{"formula": "LaWO4Cl", "sg": "Pnma", "case": "(100) surface", "xc": "band alignment in G0W0 (on r²SCAN's bands)", "ionisation energy by G0W0 [eV]": 10.11, "electron affinity by G0W0 at the most stable face [eV]": 4.57}
{"formula": "Y3Cu4Ge4", "sg": "Immm, orthorhombic", "xc": "r²SCAN", "computed band gap [eV]": 0.0}
{"formula": "BaPtCd", "sg": "Pnma, orthorhombic", "xc": "GGA-PBE", "computed band gap [eV]": 0.0}
{"formula": "Ti3Ta2Ag2C3", "sg": "R3m", "xc": "r²SCAN", "density [g/cm³]": 9.21, "energy above competing phases [meV/atom]": 20, "cohesive energy [eV/atom]": 6.50, "states at Fermi level [per eV per atom]": 0.49}
{"formula": "Nb5SiSb2(211) surface", "sg": "I4/mcm, tetragonal", "xc": "r²SCAN", "work function [eV]": 3.9}
{"formula": "Ba2TaSbO6", "sg": "Fm-3m, cubic", "xc": "r²SCAN", "energy of formation [eV per atom]": -2.7}
{"formula": "Mn3Si2Te6", "sg": "P-31c, trigonal", "xc": "r²SCAN", "shear modulus [GPa]": 23, "Young's modulus [GPa]": 56}
{"formula": "Ag3PS4", "sg": "Pmn21, orthorhombic", "xc": "r²SCAN", "density [g/cm³]": 4.67, "energy above competing phases [meV/atom]": -21, "cohesive energy [eV/atom]": 3.24}